DFT results

PBEsol on r2SCAN geometries run on TaN(001)/a-HfO₂/TaN(001) MIM structure, model's only Ta atom bonded to five N, two Ta and one O in the electrode in a stack (remark: atoms' shifts narrowly missed their lab check; one small model of the interface) finished: frozen-orbital (initial-state) Ta 4f binding-energy shift w.r.t. the average in the interior of the electrode = -0.07 eV